Within PBE, TiPtSi2 [Pmn21] is found to have an atomic volume of 14.6 A^3/atom.
Within PBE, CoNiPt₂ [I4/mmm, no. 139] is found to have a density of states N(E) averaged over approximately EF ± 0.4 eV of 1.259 states/eV per atom, a spin polarization near EF of -47.95 % and a maximum site-projected spin moment of 1.958 Bohr magnetons.